K2Co2(SO4)3 [P212121] was studied in r2SCAN+U shifted to the HSE06 gap, where its photon energy hν at the 1 per micron onset of direct absorption equals 5.28 eV, its computed excess of the optical onset over the energy gap equals 0.57 eV, its photon energy hν at the 10 per micron onset of direct absorption equals 6.88 eV, its direct contribution to the absorption coefficient at 589 nm equals 0.00 per μm and its theoretical maximum power conversion efficiency of a 0.5 μm thick solar cell from direct absorption equals 0.0 %.
GaYb [Pm-3m] was studied in r2SCAN, where its average QTAIM charge of Yb equals 1.25 e and its average QTAIM charge of Ga equals -1.25 e.
Within r2SCAN, SnNi6Zr [P4/mmm] is found to have a zirconium 4d occupation number per atom of 3.3, a Zr 4d-band center vs. EF (occupied states) of -3.10 eV, a nickel 3d occupation number per atom of 8.9, a Ni 3d-band center vs. EF (occupied states) of -1.92 eV, a tin 5s occupation number per atom of 1.5 and a Sn 5s-band center vs. EF (occupied states) of -8.70 eV.
Cs3KMn2Br8 [P-3m1] was studied in HSE06, where its computed band gap equals 4.85 eV.
C5H9N3 [P21/c] was studied in HSE06, where its computed band gap equals 6.05 eV.
Within r2SCAN, InNi12Mn3 [P4/mmm] is found to have a N(EF) of 0.46 per eV per atom.
Within r2SCAN shifted to the HSE06 gap, Na2NiSeS [Cmc21] is found to have an a-axis refractive index at 589 nm of 2.97, a n (E ∥ b, λ = 589 nm) of 2.28 and an index of refraction along c at a wavelength of 589 nm of 2.45.
Within r2SCAN, WMg2CaO6 [R3] is found to have an energy above the hull (EAH) of 83 meV/atom, a cohesive energy (E_coh) of 5.88 eV atom⁻¹, a crystal density of 5.33 g/cc and a formation energy with SOC of -2.826 eV atom⁻¹.
Fe5B6 [Cmmm] was studied in r2SCAN, where its Fe-3d N(EF) per eV per Fe atom equals 0.87 and its B-2p N(EF) per eV per B atom equals 0.11.
Within r2SCAN+rVV10, LaSb2P [Pm] is found to have an atomic volume of 27.5 Å³/atom.
Within r2SCAN+rVV10, ScAg4Y3S8 [R-3m] is found to have a rigidity modulus of 18.5 GPa, a Young's modulus of 51.4 GPa, a transverse contraction ratio of 0.39, a crystal density of 5.03 g/cc, a bulk modulus B of 73.9 GPa and an elastic anisotropy (universal index) of 4.6.
Within r2SCAN+U, Np3CuTl2O12 [P-1] is found to have a magnetic moment per atom of 0.11 Bohr magnetons per atom.
RuCoYb2O6 [P-1] was studied in r2SCAN+U, where its Yb-5d N(EF) per eV per Yb atom equals 0.062, its Yb-4f N(EF) per eV per Yb atom equals 3.35, its Co-3d N(EF) per eV per Co atom equals 0.045, its Ru-4d N(EF) per eV per Ru atom equals 1.52 and its O-2p N(EF) per eV per O atom equals 0.12.
Within r2SCAN, AgTi6S12 [C2/m] is found to have a single-crystal elastic constant C11 of 37.1 GPa, a single-crystal elastic constant C12 of 16.7 GPa, a single-crystal elastic constant C13 of 30.8 GPa, a single-crystal elastic constant C22 of 143 GPa, a single-crystal elastic constant C23 of 31.1 GPa and a single-crystal elastic constant C33 of 104 GPa.
Within r2SCAN, PbGe4Se5 [C2/m] is found to have a selenium 4p occupation number per atom of 4.4 and a centroid of the occupied Se 4p PDOS (E_VBM = 0) of -3.46 eV.
CoFeB2 [Amm2] was studied in r2SCAN, where its single-crystal elastic constant C11 equals 485 GPa, its single-crystal elastic constant C12 equals 215 GPa, its single-crystal elastic constant C13 equals 211 GPa, its single-crystal elastic constant C22 equals 401 GPa, its single-crystal elastic constant C23 equals 169 GPa and its single-crystal elastic constant C33 equals 519 GPa.